Within DFT-HSE06, Ba substituting for Mg in MgSeO4 (space group Pnma) (1 in 8) is found to have a theoretical widest gap near the Fermi level of 5.641 eV and a theoretical gap between filled and empty levels of 5.641 eV.
Within DFT-HSE06, Cu₃YMg₃ (space group #176) is found to have a density of states within about 0.4 eV of the Fermi level of 0.378 states/eV per atom.